First-principles data

When a free-standing (110) film of 2 cation layers cut from rutile (P42/mnm) TiO2 (bare) is calculated with PBEsol on r2SCAN+rVV10 geometries (remark: not checked against measurements; these methods wrongly put other TiO2 phases below rutile), the relative energy with respect to the bulk rutile phase (P42/mnm) is 257.9 meV per cation.